compound  system  method  remark  ε_vert(+1 → 0) − E_VBM of 4H-SiC [eV]  Franck-Condon relaxation energy in charge state 0 after the vertical transition from +1 [eV]  configuration coordinate displacement ΔQ for the +1/0 transition [amu^½ Å]
O vacancy near the interface of nitrided SiO2 on 4H-SiC(11-20)  site in the amorphous SiO2 film, 4.6 Å off interface 1, CN = 2 (Si)  DFT-HSE06  one site in one model; one charge is only metastable; this method missed its lab check; includes rebonding  3.56  4.78  11.2